{"formula": "oxidative addition of CH₄ to Rh(C₂H₄)(acac) in the gas phase, giving RhH(C₂H₄)(acac)(CH₃)", "case": "acac: acetylacetonate", "xc": "ωB97X-D3(BJ)", "r(C···H) in the product (cleaved bond) [Å]": 1.89, "Mayer bond index for the cleaved C-H bond in the product": 0.15, "d(Rh–C) of the new bond in the product [Å]": 2.04, "MBO of the newly formed Rh–C bond in the product": 0.96, "d(Rh–H) of the new bond in the product [Å]": 1.50, "MBO of the newly formed Rh–H bond in the product": 0.84}
{"formula": "gas-phase dissociation HfCl3(hmds)⁺ → HfCl3 + hmds⁺ (rearranged)", "case": "hmds: bis(trimethylsilyl)amido", "xc": "ωB97M-V//ωB97X-D3(BJ)", "remark": "not checked against measurements", "dissociation energy at 0 K [eV]": 1.85}
{"formula": "a-In–Ga–Zn–O with cation ratio In:Ga:Zn = 3:2:1", "case": "O atom (bonded to 2 In and 2 Zn; 2.94 Å from the defect) at interstitial H (charge -1; as H on metal; nearest metals Ga at 1.6 Å, In at 2.3 Å, Zn at 2.7 Å, In at 2.8 Å and In at 3.3 Å)", "xc": "DFT (r2SCAN)", "remark": "such values missed their lab check; a learned potential made the glass; usually not the lowest form at this charge; the sign means little, as η is near 1", "¹⁷O quadrupolar coupling constant C_Q [MHz]": 2.89, "asymmetry parameter of the nuclear quadrupole interaction": 1}
{"formula": "hydroxylated α-cristobalite SiO₂(101) (single silanols, 4.9 OH/nm²)", "case": "reaction O-GaEt2* + H → O-GaEt(CH2CH2)* + H2 (hydrogen abstraction by a radical; following O-H* + GaEt3 → O-GaEt2* + C2H6; the grafted Ga is bonded to one O and one OH of the surface), 1.63 nm² cell", "xc": "r2SCAN+rVV10", "H···H distance at the TS (bond formation) [Å]": 0.98, "saddle-point distance R(C···H) of the bond broken in the reaction [Å]": 1.30, "lower limit for the imaginary reaction-coordinate frequency of the activated complex [cm-1]": 1029}
{"formula": "initially bare Al(110), then modified (added Br: 4.4 per nm²)", "case": "recoil ejection of AlBr from the surface, kick along the outward normal to the group AlBr as a whole, which has 7 Al-Al bonds to the surface and whose Al lies 2.31 Å below the highest atom, 0.90 nm² cell at 0 K, one trajectory after a recoil of 3.15 eV", "xc": "r2SCAN molecular dynamics", "net spin moment inside the atomic spheres of the AlBr at 280.33 fs [Bohr magnetons]": 0.00, "net spin moment inside the atomic spheres of the AlBr at 381.62 fs [Bohr magnetons]": 0.00}
{"formula": "hydroxylated monoclinic HfO₂(1̄11) surface (2.3 terminal OH/nm², 2.3 bridging OH/nm²)", "case": "Nb atom (bonded to 5 Cl, and to O of the surface) of intact adsorbed NbCl5, coverage 0.76 per nm²", "xc": "HSE06 ΔSCF on r2SCAN+rVV10 geometries", "remark": "not checked against measurements; a bond of the surface opens; less sure, as electrons probably drifted into a level that the hole pulls down; less sure for a transition metal in a compound", "Nb 3d5/2 core-level shift with respect to Nb bound to 5 Cl atoms in gaseous NbCl₅ [eV]": -1.81}
{"formula": "shorted metal-ferroelectric-metal structure of Pca2_1 Hf₀.₅Zr₀.₅O₂(001) with W(110) as top and bottom electrodes", "case": "8 cation planes thick, ordered alloy, at -1% biaxial strain, bcc W strained to fit the film, abrupt single-domain model, polarization counted from cubic fluorite", "xc": "RPBE on r2SCAN+rVV10 geometries", "remark": "the same calculation in r2SCAN+rVV10 missed its lab check; includes any change in the interface's bonding", "n-type Schottky barrier for P away from the electrode relative to P toward it [eV]": -0.38}
{"formula": "V_In near the HfO₂/In-terminated InAs(001) interface", "case": "1.0 Å into the InAs from interface 2, the lower cation-terminated (001) face of InAs against HfO2, at a site bonded to 2 As + 2 O", "xc": "hybrid DFT (HSE06)", "remark": "one site in one model; one charge is only metastable; includes a wider rearrangement of the stack; this method missed its lab check", "trap energy ET − EV for the -2/-3 transition, with respect to the InAs valence band [eV]": 0.56, "(-2/-3) charge transition level below the CBM of InAs [eV]": -0.31, "-2/-3 trap level above the valence band edge of amorphous HfO₂ [eV]": 2.71, "CTL (-2/-3) depth below the a-HfO₂ CBM [eV]": 2.85}
{"formula": "TiSi₂", "sg": "Cmcm, no. 63", "case": "free-standing 2.25 nm thick (010) film, 16 atomic layers, both faces Si-terminated and cut 1.99 Å above the next Ti layer, 300 K, current along [100]", "xc": "DFT (r2SCAN)", "remark": "not checked against measurements", "ballistic conductance per unit width for a Fermi level shift of -0.2 eV [G₀/nm]": 13.2, "ballistic conductance per unit width for a Fermi level shift of -0.1 eV [G₀/nm]": 12.3, "ballistic conductance per unit width for a Fermi level shift of +0.1 eV [G₀/nm]": 12.2, "ballistic conductance per unit width for a Fermi level shift of +0.2 eV [G₀/nm]": 11.5}
{"formula": "amorphous InZnO_x (In/Zn = 2/1)", "case": "O atom (bonded to 3 In and 1 Zn; 3.74 Å from the defect) at an O vacancy (charge 0; the missing O was bonded to 4 In; nearest metals In at 1.7 Å, In at 2.4 Å, In at 2.5 Å, In at 2.8 Å and Zn at 3.7 Å)", "xc": "DFT (r2SCAN)", "remark": "not checked against measurements; a learned potential made the glass; includes a lasting rearrangement of the glass; with the core hole its sign may differ", "ΔEB(O 1s, initial state) with respect to the pristine-film O average [eV]": 0.24, "change in the atom's initial-state O 1s binding energy on introducing the defect [eV]": 0.12}
{"formula": "AlCl₂* → AlCl* + Cl* step on the (101) face of Al/Cu-terminated θ-CuAl₂", "xc": "RPBE//rev-vdW-DF2", "remark": "this method puts whole depositions too far uphill", "ΔEr (each adsorbed species calculated separately) [eV]": -0.15}
{"formula": "short-circuited CoSi₂(001)/Hf₀.₅Zr₀.₅O₂(001)/CoSi₂(001) capacitor with a ferroelectric Pca2_1 film and Si-terminated electrodes", "case": "8 cation planes thick, ordered alloy, fluorite-type CoSi2 strained to fit the film, abrupt single-domain model, polarization counted from cubic fluorite, with 1/2 O removed for each outermost cation at its top interface, polarized toward the top interface, planes counted from the interface that the polarization points away from", "xc": "r2SCAN+rVV10", "remark": "not checked against measurements; the electrode is strained by up to 5.1%", "cation ⟨q_Bader⟩ in cation layer 1 [e]": 2.58, "cation ⟨q_Bader⟩ in cation layer 2 [e]": 2.67, "cation ⟨q_Bader⟩ in cation layer 3 [e]": 2.67, "cation ⟨q_Bader⟩ in cation layer 4 [e]": 2.67, "cation ⟨q_Bader⟩ in cation layer 5 [e]": 2.67, "cation ⟨q_Bader⟩ in cation layer 6 [e]": 2.67}
{"formula": "amorphous In-Ga oxide (In:Ga = 1:5)", "case": "O atom (bonded to 1 In and 3 Ga; 2.81 Å from the defect) at an O vacancy with one H 2.2 Å away (charge -1; as H on metal; the missing O was bonded to 3 Ga; the metals nearest to the vacant site are Ga at 1.5 Å, Ga at 1.6 Å, Ga at 2.2 Å, In at 3.2 Å and Ga at 3.4 Å)", "xc": "DFT (r2SCAN)", "remark": "such values missed their lab check; a learned potential made the glass; metals trap two of the electrons, and in HSE06 such forms are almost never as stable as charge +1", "¹⁷O quadrupolar coupling constant C_Q [MHz]": -0.84, "asymmetry parameter of the nuclear quadrupole interaction": 0.48}
{"formula": "clean (1̄11) face of ZrO₂ in the monoclinic phase", "case": "S atom (in CH3S; bonded to C, and to 2 Zr of the surface; accepting an H bond from O) of reacted MeSH (split into CH3S (on Zr) and H (on O)), coverage 0.75 per nm²", "xc": "r2SCAN on r2SCAN+rVV10 geometries", "remark": "other products may be lower", "initial-state Bader charge of S (no core hole) [e]": -0.60, "net Bader charge of the core-ionized sulfur atom, core-hole charge included [e]": -0.34, "adsorbate's uptake of Bader electrons in response to core ionisation (overstates the charge transfer)": 0.33}
{"formula": "a 3-atom Mg cluster on bare Ge(100), with buckled dimers (p(2×2))", "case": "lowest heaped or upright form", "xc": "r2SCAN+rVV10", "remark": "the heaped form may be barely stable, or a saddle", "minimum Mg-Mg interatomic distance in the cluster [Å]": 3.13, "distance to the nearest surface Ge atom [Å]": 2.61, "net Hirshfeld spin moment of the cluster [Bohr magnetons]": 0.7, "E_adh, frozen free-cluster reference (positive = bound) [eV]": 3.70}
{"formula": "the reaction Al(CH3CH(CH2)CH3)2(hfac)* → Al(CH3CH(CH2)CH3)(hfac)* + CH3CH(CH2)CH3* on Al/Cu-terminated η2-CuAl(001) (axes b < c < a)", "case": "hfac: hexafluoroacetylacetonate", "xc": "harmonic transition-state theory on rev-vdW-DF2", "remark": "this method missed its lab check on barriers; an earlier saddle may be higher", "log10 of the rate constant of the forward reaction in s⁻¹ at 200 °C": 11.2, "log10 of the rate constant of the forward reaction in s⁻¹ at 300 °C": 11.5, "log10 of the rate constant of the forward reaction in s⁻¹ at 400 °C": 11.6, "log10 of the reverse rate coefficient in s⁻¹ per surface site at 300 °C, for unit coverages of the reacting species": 3.7, "reactive sticking coefficient at 300 °C (log10)": 0.0}
{"formula": "gaseous GaCl2(OCH2CF3)", "case": "name: dichloro(2,2,2-trifluoroethoxo)gallium", "xc": "binary-encounter-Bethe (BEB) theory on G0W0 levels//ωB97X-D3(BJ)", "remark": "not checked against measurements", "total ionisation cross section σ_ion for 12 eV electrons [Å²]": 0.0265, "total ionisation cross section σ_ion for 15 eV electrons [Å²]": 1.37, "total ionisation cross section σ_ion for 20 eV electrons [Å²]": 4.56, "total ionisation cross section σ_ion for 30 eV electrons [Å²]": 9.94, "total ionisation cross section σ_ion for 50 eV electrons [Å²]": 15.2, "total ionisation cross section σ_ion for 70 eV electrons [Å²]": 17.0}
{"formula": "SiH(OSiH₃)₂-SiH₃ as a cluster model of native oxide on Si, Si-Si bond oxidized by H₂O₂(aq) with HCl(aq)", "case": "3 further explicit waters, etchant at 1 mol/L, its parts already together, one-step oxidation", "xc": "LC-ωPBE-D3(BJ)/SMD//B3LYP-D4", "remark": "this method missed its lab check", "complexation free energy at 25 °C (reactant complex minus separated reactants) [kJ mol⁻¹]": 40.2, "ΔG‡ relative to separated reactants for 2 Si-O bonds forming, Si-Si bond breaking, O-O bond breaking and 3 H transfers, 25 °C [kJ mol⁻¹]": 131.2, "Gibbs free energy change from the separated reactants to the product complex at 25 °C [kJ mol⁻¹]": -514.3}
{"formula": "amorphous InGaO_x (In/Ga = 3/1)", "case": "O atom (bonded to 2 In and 1 Ga; 3.91 Å from the defect) at an O vacancy (charge 0; the missing O was bonded to 2 In and 1 Ga; nearest metals In at 1.6 Å, Ga at 1.6 Å, In at 2.3 Å, In at 3.2 Å and Ga at 3.5 Å)", "xc": "DFT (r2SCAN)", "remark": "such values missed their lab check; a learned potential made the glass", "¹⁷O quadrupolar coupling constant C_Q [MHz]": 5.79, "asymmetry parameter of the nuclear quadrupole interaction": 0.38}
{"formula": "amorphous In-Ga oxide (In:Ga = 1:2)", "case": "In atom (bonded to 6 O; 3.55 Å from the defect) at an O vacancy (charge +2; the missing O was bonded to 2 In and 1 Ga; nearest metals Ga at 2.2 Å, In at 2.5 Å, Ga at 2.5 Å, In at 2.9 Å and In at 3.5 Å)", "xc": "LAK on r2SCAN geometries", "remark": "such values missed their lab check, which had only other elements; a learned potential made the glass", "nuclear quadrupole interaction constant C_Q(¹¹⁵In) [MHz]": 169}
{"formula": "bimolecular gas-phase O-transfer step from IrCl₃ + N₂O to IrOCl₃ + N₂", "xc": "ωB97X-D3(BJ)", "S(products) − S(reactants) at 298 K and 1 bar [J/(mol K)]": -21.3, "vibrational zero-point term in ΔrH [kJ mol⁻¹]": -6.2}
{"formula": "MgO", "sg": "Fm-3m", "case": "Al on Mg's site next to a vacancy of Mg, charge 0, spin 1/2, about Cs symmetry, nucleus: O with 5 Mg at 2.14 to 2.22 Å, with the most spin", "xc": "PBEsol on HSE06 geometries", "remark": "HSE06, which gave the structure, may spread the hole too far; its structure isn't quite that of the measured centre", "¹⁷O isotropic hyperfine coupling constant [MHz]": -22.5, "¹⁷O anisotropic HFCC A_aniso (A∥ = A_iso + 2A_aniso) [MHz]": -68.7, "nuclear quadrupole coupling constant of ¹⁷O [MHz]": -7.98, "integrated spin magnetization in the atom's Voronoi volume [electrons]": 0.470}
{"formula": "a-In–Ga–Zn–O with cation ratio In:Ga:Zn = 1:4:1", "case": "O atom (bonded to 1 In and 2 Ga; 2.78 Å from the defect) at interstitial H (charge -1; as H on metal; nearest metals Ga at 1.7 Å, Zn at 1.9 Å, Zn at 2.6 Å, Ga at 3.1 Å and Ga at 3.3 Å)", "xc": "HSE06 on r2SCAN geometries", "remark": "such values missed their lab check; a learned potential made the glass; usually not the lowest form at this charge", "¹⁷O quadrupolar coupling constant C_Q [MHz]": 5.43}
{"formula": "As monovacancy near the interface of Al₂O₃-capped, Ga-terminated GaAs(001)", "case": "1.7 Å into the GaAs from interface 1, the upper cation-terminated (001) face of GaAs against Al2O3, at a site bonded to 4 Ga", "xc": "hybrid DFT (HSE06)", "remark": "one site in one model; a metastable level; the defect moves or rebonds away from this site; includes a wider rearrangement of the stack; not converged with the cell's size; this method missed its lab check", "trap energy ET − EV for the 0/-1 transition, with respect to the GaAs valence band [eV]": 0.91, "(0/-1) charge transition level below the CBM of GaAs [eV]": 0.34, "0/-1 trap level above the valence band edge of amorphous Al₂O₃ [eV]": 3.67, "CTL (0/-1) depth below the a-Al₂O₃ CBM [eV]": 1.77}
{"formula": "bare hexagonal La2O3(0001)", "case": "recoil ejection of O from the surface, kick along the outward normal to the O atom, which has 3 O-La bonds to the surface and is outermost, 1.20 nm² cell at 0 K, one trajectory after a recoil of 10.56 eV", "xc": "r2SCAN molecular dynamics", "max. O restoring force [eV/Å]": 4.45, "upward displacement of the O atom at maximum force [Å]": 1.43, "exit angle relative to the surface normal as the oxygen breaks free [°]": 1, "tangential kinetic energy of the oxygen atom as it breaks free of the surface [eV]": 0.00, "slab KE as O clears the surface [eV]": 0.18, "maximum displacement magnitude among slab atoms when the O recoil has just cleared the surface [Å]": 0.26}
{"formula": "single Sc atom on freestanding 1T-TiS₂ monolayer with two S vacancies at nearest sites on opposite faces", "xc": "r2SCAN+rVV10", "remark": "this method missed its lab check; the empty opening is metastable; at its deepest site the atom has taken the place of one Ti, which it pushed off", "binding energy at the most stable site, relative to the free atom (positive = bound) [eV]": 5.69, "most favourable site energy per Sc atom relative to bulk Sc [eV]": -1.50, "ΔE_min (ref. adatom on pristine sheet) [eV]": 0.48}
{"formula": "(0001)-oriented wurtzite-type AlN between Ru(0001) electrodes at zero bias", "case": "8 cation planes thick, hcp Ru strained to fit the film, abrupt single-domain model, with 2/3 N added for each outermost cation at its top interface, polarized toward the top interface", "xc": "r2SCAN+rVV10", "remark": "not checked against measurements", "electric field across the film thickness (negative when opposing the polarisation) [MV/cm]": -0.6}
{"formula": "a-In–Ga–Zn–O with cation ratio In:Ga:Zn = 2:1:3", "case": "Ga atom (bonded to 4 O; 1.94 Å from the defect) at an O vacancy (charge +2; the missing O was bonded to 2 Ga and 2 Zn; nearest metals Ga at 1.9 Å, Zn at 2.4 Å, Ga at 2.4 Å, Zn at 2.5 Å and Zn at 3.6 Å)", "xc": "DFT (r2SCAN)", "remark": "such values missed their lab check; a learned potential made the glass; includes a lasting rearrangement of the glass", "nuclear quadrupole coupling constant C_Q of ⁷¹Ga [MHz]": 27.1, "asymmetry parameter of the nuclear quadrupole interaction": 0.57}
{"formula": "bare θ-TaN(0001), ending in Ta", "case": "ordered monolayer of the carboxylic acid C13H26O2 (R-COOH → RCOO* + ½ H2, R = dodecyl), 4.48 molecules per nm², 1 per cell", "xc": "rev-vdW-DF2", "remark": "this kind of calculation missed its lab check; such changes were mostly too negative; a carboxylate has bent over, and binds through its carbon too", "ΔΦ [eV]": -2.36}
{"formula": "amorphous InGaZnO4 of low density (5.24 g/cm³)", "case": "14 O atoms (those within 4 Å of the defect) at an O vacancy with one H 2.5 Å away (charge -1; as H on metal; the missing O was bonded to 1 In and 2 Zn; the metals nearest to the vacant site are Zn at 1.2 Å, In at 1.9 Å, Zn at 2.8 Å, Ga at 3.1 Å and Ga at 3.4 Å)", "xc": "DFT (r2SCAN)", "remark": "not checked against measurements; a learned potential made the glass; metals trap two of the electrons, and in HSE06 such forms are almost never as stable as charge +1; without the cell's charged background, about 0.2 eV higher per unit of positive charge", "average initial-state O 1s core-level binding energy shift relative to the same atoms in the defect-free structure [eV]": -0.03}
{"formula": "adsorbed W atom on an isolated WS₂ monolayer (2H polytype) with both in-plane lattice constants expanded by 4%", "xc": "r2SCAN+rVV10", "remark": "the adatom has sunk in, nearly as a split interstitial; the same atoms are lower as another defect; such values missed their lab check", "donor level (+/0) above Ev [eV]": -0.12, "donor ionization energy (+/0) [eV]": 1.14, "(+1/0) charge transition level relative to the vacuum level [eV]": -5.81, "acceptor ionization energy (0/−) [eV]": 1.20, "acceptor level (0/−) below Ec [eV]": -0.19, "(0/-1) charge transition level relative to the vacuum level [eV]": -4.49}
{"formula": "NiAl", "sg": "Pm3̄m, no. 221", "case": "randomly placed Ag atoms on Al sites, 6.1 per 100 lattice sites, or 12% of the Al sites", "xc": "r2SCAN on PBEsol geometries", "approx. Ni share of PDOS(EF) [%]": 90, "approx. Al share of PDOS(EF) [%]": 7, "approx. Ag share of PDOS(EF) [%]": 3}